IrY3O6 (R-3, #148) / hybrid DFT (HSE06) / volume per atom 13.7 Å³ per atom